When a C atom (in a molecule with no bond to the surface; bonded to 2 H, N and C) of intact adsorbed BuNH2 on α-cristobalite SiO2(101) with 2.4 OSiMe3 and 2.4 OH per nm² (coverage 0.61 per nm²) is calculated with r2SCAN ΔSCF on r2SCAN+rVV10 geometries (remark: not checked against measurements; one of several forms of this termination), the core-level C 1s binding-energy shift (relative to C bonded to 2 H, N and C in gaseous BuNH2) is -0.74 eV, the initial-state part of the C 1s shift (relative to C bonded to 2 H, N and C in gaseous BuNH2) is 0.25 eV and the final-state (screening) part of the C 1s shift (relative to C bonded to 2 H, N and C in gaseous BuNH2) is -0.99 eV.
We ran RPBE ΔSCF on r2SCAN+rVV10 geometries on a C atom (in C6H7; bonded to H and 2 C, and to Al of the surface; one of 4 alike) of reacted Pt(MeCp)Me3 (split into C3H9Pt (on Al) and C6H7 (on Al)) on clean Al(111) (adsorbate coverage of 0.91 per nm²) (remark: not checked against measurements; other products may be lower) and found that its core-level C 1s binding-energy shift (relative to C bonded to H, 2 C and Pt in gaseous Pt(MeCp)Me3, a mean over 4 such atoms, after adding the adsorbate-free surface's work function) is -1.22 eV.
When a C atom (bonded to 2 H and O, and to Ir of the surface) of intact adsorbed HCHO on Ir(111)-(2×2) with 0.25 ML of O in fcc sites (adsorbate coverage of 0.98 per nm²) is calculated with RPBE ΔSCF on r2SCAN+rVV10 geometries (remark: not checked against measurements; at best metastable, as a reacted form is lower), the C 1s CLS (reference: C bonded to 2 H and O in HCHO gas, WF of the adsorbate-free surface added) is -4.66 eV.
When a C atom (in C6H14NSi; bonded to 3 H and C; one of 4 alike) of reacted SiH3(NiPr2) (split into C6H14NSi (on Ru) and 3 × H (on Ru)) on bare Ru(0001) (coverage 0.99 per nm²) is calculated with PBEsol ΔSCF on r2SCAN+rVV10 geometries (remark: not checked against measurements; other products may be lower; the hole is probably overscreened in this small cell; a charge-transfer final state, so the main line may lie higher), the C 1s CLS (reference: C bonded to 3 H and C in SiH₃(NiPr₂) gas, adsorbate-free surface WF added) is -0.63 eV.
We ran HSE06 ΔSCF on r2SCAN+rVV10 geometries on a C atom (in C6H18N3Si; bonded to 3 H and N; C-N 1.49 Å) of reacted SiH(NMe2)3 (split into C6H18N3Si (on N and Si) and H (on N)) on clean (0001) surface of β-Si₃N₄ (adsorbate coverage of 0.67 per nm²) (remark: not checked against measurements; the surface is metastable, as it has a lower form; other products may be lower) and found that its C 1s core-electron binding energy shift (ΔCEBE) from C attached to 3 H and one N in gaseous (Me2N)3SiH is -0.61 eV.
When a C atom (bonded to 3 H and N; one of 2 alike) of intact adsorbed SiH3(NMe2) on hydroxylated monoclinic HfO₂(1̄11) surface (2.3 terminal OH/nm², 2.3 bridging OH/nm²) (adsorbate coverage of 0.76 per nm²) is calculated with PBEsol ΔSCF on r2SCAN+rVV10 geometries (remark: not checked against measurements), the core-level C 1s binding-energy shift (relative to C bonded to 3 H and N in gaseous SiH3(NMe2)) is -1.68 eV.
We ran r2SCAN ΔSCF on r2SCAN+rVV10 geometries on a C atom (in C10H10ClHf; bonded to H, 2 C and Hf; one of 10 alike) of reacted HfCp2Cl2 (split into C10H10ClHf (on O) and Cl (on Zr)) on hydroxylated monoclinic ZrO2(-111), with 4.5 bridging OH per nm² (coverage 0.75 per nm²) (remark: not checked against measurements; other products may be lower) and found that its core-level C 1s binding-energy shift (relative to C bonded to H, 2 C and Hf in gaseous HfCp2Cl2) is -0.60 eV, its initial-state part of the C 1s shift (relative to C bonded to H, 2 C and Hf in gaseous HfCp2Cl2) is 0.24 eV and its final-state (screening) part of the C 1s shift (relative to C bonded to H, 2 C and Hf in gaseous HfCp2Cl2) is -0.84 eV.
When a C atom (in C6H18HfN3; bonded to 3 H and N; one of 6 alike) of the adsorbed product of the step Si-H* + Hf(NMe2)4 → Si-Hf(NMe2)3* + HNMe2 on H-terminated 4H-SiC(0001) (one H per surface Si) (adsorbate coverage of 1.02 per nm²) is calculated with PBEsol ΔSCF on r2SCAN+rVV10 geometries (remark: not checked against measurements; the product may have lower forms), the core-level shift of C 1s, referenced to C bonded to 3 H and N in isolated Hf(NMe2)4, mean of 8 such atoms is 0.03 eV.